Calculated properties

We ran r2SCAN on the Σ19 (532)[-111] symmetric tilt grain boundary in fcc Cu and found that its shortest Cu–Cu interatomic distance is 2.31 Å.